Computed values

* amorphous In-Ga oxide (In:Ga = 1:1), O atom (bonded to 1 In and 2 Ga; 2.79 Å from the defect) at an O vacancy holding two H (charge +2; as one H on metal and a hydroxyl; the missing O was bonded to 1 In and 2 Ga; nearest metals Ga at 1.8 Å, Ga at 1.9 Å, In at 2.4 Å, Ga at 3.4 Å and In at 3.8 Å): r2SCAN (remark: such values missed their lab check; a learned potential made the glass) ¹⁷O quadrupole coupling constant (C_Q) 4.91 MHz, EFG tensor asymmetry 0.75